## a single Fe adatom at an A step (with a square microfacet) of Cu(111)
RPBE results
energy at the step's foot relative to the terrace: -0.582 eV

## single silver adatom at an A-type step, with its square microfacet, on Ti(0001)
DFT-PBEsol results
energy at the step's foot relative to the terrace: -0.348 eV

## single tungsten adatom at an A-type step, with its square microfacet, on Rh(111)
RPBE results
remark: the adatom is metastable, as it's lower once it enters or rearranges the surface
energy at the step's foot relative to the terrace: -1.163 eV

## a single Sn adatom at a B step (with a triangular microfacet) of Ru(0001)
RPBE results
energy at the step's foot relative to the terrace: -0.562 eV